DFT results

CCSD(T)//ωB97X-D3(BJ) gives the gas-phase ion-pair formation e⁻ + SnH2Ph → SnH2⁺ (as loosely held pieces) + Ph⁻ + e⁻ (remark: not checked against measurements) a thermodynamic threshold (T = 0 K) of 8.82 eV.

B2GP-PLYP-D3(BJ)//ωB97X-D3(BJ) predicts that the gas-phase ion-pair formation e⁻ + GeHMe2Cl → GeHMe2⁺ + Cl⁻ + e⁻ (remark: not checked against measurements) has a thermodynamic threshold (T = 0 K) of 7.55 eV.

ωB97M-V//ωB97X-D3(BJ) gives the gas-phase dissociative electron attachment e⁻ + SnMe3Br → SnMe2Br⁻ + CH3 (remark: not checked against measurements) a thermodynamic threshold (T = 0 K) of 0.56 eV.

CCSD(T)//ωB97X-D3(BJ) gives F⁺ fragment ion production via e⁻ + ZrH₂F → ZrH₂ + F⁺ + 2e⁻ in the gas phase (remark: not checked against measurements) a thermodynamic threshold (T = 0 K) of 24.33 eV.

ωB97M-V//ωB97X-D3(BJ) predicts that the gas-phase ion-pair formation e⁻ + Ir(C5Me5)(C2H4) → Ir(C5Me5)⁻ + C2H4⁺ + e⁻ (remark: not checked against measurements) has a thermodynamic threshold (T = 0 K) of 12.31 eV.

PBE0-D3(BJ)//ωB97X-D3(BJ) gives the gas-phase dissociative ionization e⁻ + Ga(EtCp)Me → GaMe + EtCp⁺ + 2 e⁻ (remark: not checked against measurements; a ground state's spin is unsure) a thermodynamic threshold (T = 0 K) of 9.06 eV.

B2GP-PLYP-D3(BJ)//ωB97X-D3(BJ) predicts that the gas-phase ion-pair formation e⁻ + OEt → HCHO⁺ + CH3⁻ + e⁻ (parent molecule: ethoxyl radical) (remark: not checked against measurements; a structure keeps a stray imaginary mode) has a thermodynamic threshold (T = 0 K) of 11.35 eV.

ωB97M-V//ωB97X-D3(BJ) predicts that the EI fragmentation pathway MgH + e⁻ → Mg⁺ + H + 2e⁻ (gas phase) (remark: not checked against measurements) has a thermodynamic threshold (T = 0 K) of 8.85 eV.